Calculated properties

formula	space group	case	observed	functional	remark	result
WAlN2	P63/mmc	-	-	PET-MAD-S 1.6 (machine-learned potential)	-	formation energy -0.79 eV atom⁻¹
ordered MoS1.5Se0.5	R3m	-	-	PBE+D3(BJ)	-	atomic volume 17.7 Å³/atom
MnFePtPd	P4mm	-	-	DFT-PBEsol	-	net spin moment 0.00 μB per atom
Ag2HfMoF12	Cmmm	-2% uniaxial strain along [010]	-	rev-vdW-DF2	doubtful: the gap is so narrow that the bands may be crossed or inverted	theoretical direct band gap 0.027 eV
BeCd3S2Se2	P3m1	-	-	DFT-PBEsol	-	atomic volume 23.6 Å³/atom
BaPCl	Cc	ε_biax = -3% in the (001) plane	-	DFT-r2SCAN	-	theoretical direct band gap 1.124 eV
MgTaNbO6	P-421m	-	-	DFT-r2SCAN	-	unit-cell parameter a 4.726 angstrom; unit cell dimension c 9.187 angstrom; crystal density 6.379 g/cm3; mean distance to the closest neighbouring atom 1.989 angstrom; min. Ta–1NN distance 1.977 angstrom; maximum distance from Ta to its first-shell neighbors 1.992 angstrom
HfZrTi2O8	Pmm2	-	-	DFT-PBE	-	theoretical direct band gap 2.290 eV
Ni2SnBi	P-6m2	-	-	DFT-PBEsol	-	theoretical E_g 0.00 eV
Cd3HgZnSe5	Cm	-	-	DFT-PBEsol	-	atomic volume 27.0 Å³/atom
ordered InSb0.5As0.5	P-4m2	-	-	DFT-PBEsol	-	Hill shear modulus 22.60 GPa; Hill-averaged Young's modulus 58.64 GPa; elastic modulus C11 83.02 GPa; elastic modulus C12 23.78 GPa; elastic modulus C13 38.07 GPa; elastic modulus C33 67.78 GPa
Y2InGaO6	P-6m2	+2% biaxial strain in the (0001) plane	-	WC	-	theoretical E_g 2.28 eV
ordered Cd0.5Zn0.5Te	P3m1	ε_biax = -1% in the (0001) plane	-	DFT-PBE	-	atomic volume 32.1 Å³/atom
Ti3Hf2C2N3	Cm	-3% biaxial strain in the (010) plane	-	SevenNet-0 (machine-learned potential)	-	strain-induced change in total energy 28.61 meV atom⁻¹; mean in-plane stress (negative in compression) -14.97 GPa
MnFe2	C2/m	ε_biax = -2.4% in the (010) plane	-	MEAM (force field)	-	strain-induced change in total energy 6.050 meV atom⁻¹; mean in-plane stress (negative in compression) -3.624 GPa
wurtzite aluminum antimonide	P63mc	-	AlSb (F-43m): electronic permittivity 10.24 (300 K)	DFT-PBE	doubtful	average ε_∞ 11.74